Computed values

Formula	System	Theory	Remark	Result
α-cristobalite SiO2(101) with 4.9 single silanols per nm²	etch step H(g) → H (on its neighbour O), with none of the surface's bonds parted, though O-Si is stretched to 2.3 Å (the first reaction of H• near the Si-O back bond of (*O)2(*S)SiF; S in place of one of the site's O neighbours), 1.63 nm² cell	transition-state theory on rev-vdW-DF2//r²SCAN+rVV10	r2SCAN+rVV10 missed its lab check on barriers; another bond may react more easily; semilocal DFT tends to lower or remove radicals' barriers	log10 of the rate of crossing the barrier in s⁻¹ (from the gas at 1 Torr, per free site, 25 °C) -14.6; log10 of the rate of crossing the barrier in s⁻¹ (from the gas at 1 Torr, per free site, 250 °C) -6.2; log10 of the rate of crossing the barrier in s⁻¹ (from the gas at 1 Torr, per free site, 600 °C) -1.7
2×2 adatom structure of clean Ge(111)	reaction Si3H8(g) → Si2H5* + SiH3* (dissociative adsorption; Si2H5 goes to the Ge rest atom and SiH3 to the Ge adatom) at an adatom and the nearest rest atom (bare Ge and bare Ge), A = 1.66 nm² per surface cell	transition-state theory on rev-vdW-DF2//r²SCAN+rVV10	r2SCAN+rVV10 missed its lab check on barriers	log10 of the rate of crossing the barrier in s⁻¹ (from the gas at 1 Torr, per free site, 300 °C) -2.8; log10 of the rate of crossing the barrier in s⁻¹ (from the gas at 1 Torr, per free site, 400 °C) -2.2; log10 of the rate of crossing the barrier in s⁻¹ (from the gas at 1 Torr, per free site, 500 °C) -1.8; log10 of the rate constant of crossing the barrier in s⁻¹ (from the adsorbed state, 300 °C) 4.8; log10 of the rate constant of crossing the barrier in s⁻¹ (from the adsorbed state, 400 °C) 5.8; log10 of the rate constant of crossing the barrier in s⁻¹ (from the adsorbed state, 500 °C) 6.5
hydrogen-passivated silicon (111) surface	reaction GeCl2(g) + H* → GeHCl2* (insertion in a surface bond) at a surface Si atom, A = 1.15 nm² per surface cell	transition-state theory on HSE06-D3(BJ)//r²SCAN+rVV10	not checked against measurements	log10 of the rate of crossing the barrier in s⁻¹ (from the gas at 1 Torr, per free site, 400 °C) -2.9; log10 of the rate of crossing the barrier in s⁻¹ (from the gas at 1 Torr, per free site, 600 °C) -1.9; log10 of the rate of crossing the barrier in s⁻¹ (from the gas at 1 Torr, per free site, 800 °C) -1.2; log10 of the rate of crossing the barrier in s⁻¹ (from the gas at 1 Torr, per free site, 1000 °C) -0.7; log10 of the rate constant of crossing the barrier in s⁻¹ (from the adsorbed state, 400 °C) 4.0; log10 of the rate constant of crossing the barrier in s⁻¹ (from the adsorbed state, 600 °C) 5.9
β-Si3N4(0001) with 6.0 F and 6.0 NH per nm²	etch step (*N)SiF3 + H2O(g) → *NH + SiF3(OH)(g) (H2O breaking the last Si-N back bond; once the site has reacted with 2 HF), 1.50 nm² cell	transition-state theory on HSE06-D3(BJ)//r²SCAN+rVV10	r2SCAN+rVV10 missed its lab check on barriers	log10 of the rate of crossing the barrier in s⁻¹ (from the gas at 1 Torr, per free site, 25 °C) -16.0; log10 of the rate of crossing the barrier in s⁻¹ (from the gas at 1 Torr, per free site, 250 °C) -8.4; log10 of the rate of crossing the barrier in s⁻¹ (from the gas at 1 Torr, per free site, 600 °C) -4.3; log10 of the rate constant of crossing the barrier in s⁻¹ (from the adsorbed state, 25 °C) -13.1; log10 of the rate constant of crossing the barrier in s⁻¹ (from the adsorbed state, 250 °C) -2.9; log10 of the rate constant of crossing the barrier in s⁻¹ (from the adsorbed state, 600 °C) 2.6